{"compound": "cubic copper (Cu)", "space_group": "Fm-3m", "system": "Al impurity on the (111) surface, non-reconstructed (557) vicinal, terraces 12.4 Å across bounded by close-packed type-A steps (square-faceted risers), Al line density 1 per 7.6 Å of step", "method": "r2SCAN+rVV10 on rescaled PBEsol geometries", "remark": "not checked against measurements", "terrace-to-step segregation energy (lowest-energy site on each, positive for enrichment at steps) [eV]": -0.09, "change in step energy per unit length on moving Al from the terrace to the step [meV/Å]": 12, "log₁₀ of the step/terrace Boltzmann population ratio per site at 25 °C (lowest-energy site of each, dilute limit)": -1.6, "log₁₀ of the step/terrace Boltzmann population ratio per site at 200 °C (lowest-energy site of each, dilute limit)": -1.0, "log₁₀ of the step/terrace Boltzmann population ratio per site at 400 °C (lowest-energy site of each, dilute limit)": -0.7}
{"compound": "hexagonal vanadium disilicide (VSi2)", "space_group": "P6222", "system": "point defect C_i", "method": "DFT-PBEsol", "remark": "not checked against measurements", "relative formation energy of C (most stable site = 0) under extreme V-rich conditions, at which a native defect forms at no energy cost [eV]": 0.45, "relative formation energy of C (most stable site = 0) under extreme Si-rich conditions, at which a native defect forms at no energy cost [eV]": 0.10, "formation energy relative to the most stable C site, at the midpoint of the chemical potential range [eV]": 0.00}
{"compound": "orthorhombic YPdGe", "space_group": "Imm2", "system": "r²SCAN meta-GGA geometry, axes labelled b, c, a from longest to shortest", "method": "LAK + Boltzmann transport with a constant relaxation time", "remark": "the same calculation in r2SCAN missed its lab check on Hall coefficients for a constant mean free path; so anisotropic that a polycrystal's value can lie far from the mean", "initial slope dρ_H/dB of the ordinary Hall resistivity for B ∥ a at 295 K (negative if electron-like) [×10⁻¹⁰ m³/C]": 8.03, "ordinary Hall coefficient R_0 at 295 K in a weak field parallel to b (negative for electron-like carriers) [×10⁻¹⁰ m³/C]": 14.4, "low-field ordinary Hall coefficient R_H at 295 K for B ∥ c [×10⁻¹⁰ m³/C]": 11.0, "ordinary R_H at 295 K (low-field limit, directional average, negative if electron-like) [×10⁻¹⁰ m³/C]": 11.2}
{"compound": "Al(NMe2)3 adsorbed on a free monolayer of MoS2", "system": "coverage 0.72 per nm², intact", "method": "r2SCAN+rVV10", "nearest nonbonded approach of adsorbate C to surface S [Å]": 3.33}
{"compound": "dissociation of gas-phase MnF⁺ into Mn⁺ and F", "method": "ωB97M-V//ωB97X-D3(BJ)", "remark": "not checked against measurements", "ΔE of dissociation at 0 K [eV]": 4.04}
{"compound": "beta-gallium oxide", "system": "point defect Mg_i, at the global minimum of its migration energy profile", "method": "DFT-HSE06", "remark": "a rival form or path lies close; not checked against measurements", "relaxation volume in charge state +2 with the Fermi level at the valence band maximum [Å³]": 16.1, "relaxation volume for q = +2, E_F at the CBM [Å³]": 30.9}
{"compound": "bare Co(0001)", "system": "reaction HfCp(OMe)3 → C8H13HfO3* + H* (by C-H scission; HfCp(OMe)3 = (cyclopentadienyl)trimethoxohafnium), 0.84 nm² cell, gas at 10 Pa", "method": "transition-state theory on rev-vdW-DF2//r2SCAN+rVV10", "remark": "this method missed its lab check on sticking probabilities; assumes that the H is carried off; crowded by its periodic images", "common logarithm of the net per-site reaction rate in s⁻¹ at 150 °C, competition from other reactions ignored": 4.1, "common logarithm of the net per-site reaction rate in s⁻¹ at 250 °C, competition from other reactions ignored": 4.1, "common logarithm of the net per-site reaction rate in s⁻¹ at 350 °C, competition from other reactions ignored": 3.7, "common logarithm of the net per-site reaction rate in s⁻¹ at 450 °C, competition from other reactions ignored": 2.8}
{"compound": "α-cristobalite SiO2(101) with 4.9 single silanols per nm²", "system": "etch step (*NH)(*O)2SiF + CH3F(g) → (*O)2SiF2···*NH(CH3) (CH3F adding across the Si-N back bond; NH in place of one of the site's O neighbours), 1.63 nm² cell", "method": "r2SCAN+rVV10", "Bader charge of the reacting Si at the TS [e]": 3.35, "Bader charge of the reacting N at the TS [e]": -1.79, "Bader charge of the reacting C at the TS [e]": 0.15, "Bader charge of the reacting F at the TS [e]": -0.77}
{"compound": "amorphous InGaZnO4 of low density (5.24 g/cm³)", "system": "Ga atom (bonded to 4 O at 1.82 to 1.90 Å), defect-free, quenched sample 7", "method": "LAK on r2SCAN geometries", "remark": "such values missed their lab check; a learned potential made the glass", "⁷¹Ga quadrupole coupling constant (C_Q) [MHz]": 19.9}
{"compound": "amorphous HfO2 between TaN(001) electrodes with 4.8 more O per nm²", "system": "N atom (bonded to 2 Ta at 1.98 to 2.04 Å and 1 Hf at 2.08 Å; 1.2 Å from the defect's centre; 1.5 Å into the amorphous HfO2 from the electrode's outer plane) at an O vacancy (2.0 Å into the amorphous HfO2 from the electrode's outer plane) in a stack", "method": "r2SCAN ΔSCF", "remark": "atoms' shifts narrowly missed their lab check; one small model of the interface; the stack has a lower, rebuilt form; includes a wider rearrangement of the stack; atoms move off their sites; a lower structure may be missing", "N 1s BE (vs. E_F, calibrated to one measured line) [eV]": 396.18, "N 1s XPS chemical shift from the mean line of the electrode interior in the defect-free stack [eV]": -1.85}
{"compound": "gas-phase dissociative ionization e⁻ + TeH(OMe) → TeH + OCH3⁺ (rearranged) + 2 e⁻", "method": "r2SCAN-D4//ωB97X-D3(BJ)", "remark": "not checked against measurements", "0 K thermochemical limit for the reaction [eV]": 9.25}
{"compound": "hydroxylated monoclinic ZrO2(-111), with 4.5 bridging OH per nm²", "system": "tricarbonyl(2,3-dimethylbutadiene)ruthenium adsorbed, 1.33 nm² cell", "method": "transition-state theory on rev-vdW-DF2//r2SCAN+rVV10", "remark": "not checked against measurements", "Arrhenius parameter E_a of molecular desorption at 250 °C [eV]": 0.63, "lg(k_des/s⁻¹), molecular desorption, T = 150 °C": 10.4, "lg(k_des/s⁻¹), molecular desorption, T = 250 °C": 11.9, "lg(k_des/s⁻¹), molecular desorption, T = 350 °C": 12.9}
{"compound": "Si–H cleavage of Si(OH)3-H by F⁻ (in water)", "system": "explicit solvation by 3 further H2O, 1 mol dm⁻³ etchant, by an associative mechanism", "method": "ωB97M-V/C-PCM//B3LYP-D4", "remark": "this method missed its lab check", "Gibbs free energy of association of the separated reactants into the reactant complex at 25 °C [kJ/mol]": 3.0, "ΔG‡(TS1) vs. separated reactants (Si–F formation, 25 °C) [kJ/mol]": 32.7, "Gibbs free energy at 25 °C of adduct intermediate Int1 referenced to the infinitely separated reactants [kJ/mol]": 21.7, "Gibbs free energy of TS2 (Si–H bond cleavage) relative to the separated reactants at 25 °C [kJ/mol]": 67.7, "Gibbs free energy of the second intermediate (bond cleaved, new group on the central atom) relative to the separated reactants at 25 °C [kJ/mol]": 39.3, "Gibbs energy ΔG of the post-reactive complex relative to the reactants at infinite separation (25 °C) [kJ/mol]": -66.5}
{"compound": "an adlayer of SiCl on Si-terminated ZrSi2(021) (axes c < a < b)", "system": "0.92 nm² cell", "method": "optB88-vdW//rev-vdW-DF2", "remark": "not checked against measurements; lies above a mixture of thinner and denser layers in rev-vdW-DF2", "adsorbate formation energy, averaged over all adsorbates at 4.4/nm², with respect to SiH4(g), HCl(g) and H2(g) [eV]": -1.26}
{"compound": "Si(110), with one H on each top Si atom", "system": "PH3 adsorbed, 1.25 nm² cell", "method": "ωB97M-V//r2SCAN+rVV10", "remark": "not checked against measurements", "energy change on adsorption of the intact molecule (negative if bound) [eV]": -0.18}
{"compound": "Ru adatom on Ir(111)", "method": "RPBE", "remark": "the same calculation in r2SCAN+rVV10 missed its lab check on metal adatoms; functionals disagree on its spin", "adsorption energy relative to the free atom (negative = bound) [eV]": -4.303}
{"compound": "indium zinc oxide (amorphous, 1 In per 5 Zn)", "system": "In atom (bonded to 4 O and 1 H; to 5 O without the defect; 2.10 Å from the defect) at an O vacancy holding one H (charge +1; as H on metal; the missing O was bonded to 3 In; nearest metals In at 2.1 Å, In at 2.2 Å, In at 2.9 Å, In at 3.5 Å and Zn at 3.6 Å)", "method": "LAK on r2SCAN geometries", "remark": "such values missed their lab check, which had only other elements; a learned potential made the glass", "¹¹⁵In quadrupole coupling C_Q (eQV_zz/h) [MHz]": -414}
{"compound": "V_O+2H complex in a-InZnO (In:Zn = 2:1)", "method": "DFT-r2SCAN", "remark": "a learned potential made the glass; not checked against measurements; in r2SCAN it would probably ionise first at some sites", "standard deviation among sites of the lowest barrier to a single H jump between cations, q = 0 [eV]": 0.49}
{"compound": "antipolar Pbca phase of Hf0.5Zr0.5O2 with 6.25% Si substitution on the cation sublattice", "system": "in-plane lattice fixed to the polar phase's (001) plane at -2% biaxial strain, most stable orientation of this phase, one Hf15Zr15Si2O64 special quasirandom structure", "method": "DFT-PBEsol", "remark": "not checked against measurements", "calculated bandgap energy (counting any defect levels) [eV]": 3.62}
{"compound": "HF2⁻-induced splitting of the Si–N bond of the water-solvated silicon nitride cluster Si(OH)F2-NHSiH3", "system": "explicit solvation by 3 further H2O, 1 mol dm⁻³ etchant, by an associative mechanism", "method": "PBE0-D3(BJ)/SMD//B3LYP-D4", "remark": "this method missed its lab check; ωB97M-V's Si-N barriers are far below those from measured etch rates", "activation free energy at 25 °C (largest rise from the reactants or any earlier minimum) [kJ/mol]": 26.4, "log10 k (Eyring, per bond, k in s⁻¹, 25 °C, 1 M etchant)": 8.2}
{"compound": "O at the Σ3 (111)[1-10] symmetric tilt grain boundary in bcc W", "system": "interstitial, 1.44 solute atoms/nm²", "method": "DFT-r2SCAN", "min. O-W interatomic distance, d_min [Å]": 2.14, "Q_Bader of solute O [e]": -1.28, "increase in normal expansion over the pure, solute-free grain boundary [Å]": 0.02}
{"compound": "diamond-cubic germanium", "system": "F_i–V_Ge pair, spin-polarized, total moment 2 μB at charge state -1 and 1 μB at charge state -2", "method": "DFT-r2SCAN", "remark": "the spin is unsure; a lower electronic state was found; the carrier changes its orbital on the way; such barriers missed their lab check, and real ones can be far lower", "Marcus barrier for conduction-band electron capture by the -1 charge state [eV]": 0.00, "nonradiative hole capture barrier in the Marcus approximation, charge state -2 before capture [eV]": 0.19}
{"compound": "2H-WS2", "space_group": "P63/mmc", "system": "Na on W's site", "method": "r2SCAN+rVV10 with HSE06 band edges", "ZPL for capture of a valence-band hole (initial charge state -2) [eV]": 1.00, "lattice relaxation energy for hole capture by the -2 charge state [eV]": 0.05, "emission linewidth at 300 K for hole capture by the -2 charge state [eV]": 0.12}
{"compound": "Cl on O's site in amorphous In-Ga oxide (In:Ga = 1:1)", "system": "charge -1, as a chloride ion, with two electrons trapped near it, with Cl bonded to In at 2.60 Å, In at 2.63 Å, In at 2.73 Å", "method": "DFT-r2SCAN", "remark": "a learned potential made the glass; the ion has left its site, so it's more like an interstitial near a neutral vacancy", "highest harmonic vibrational frequency of the defect atoms (host fixed) [cm-1]": 262, "Bader charge of that Cl [e]": -0.69}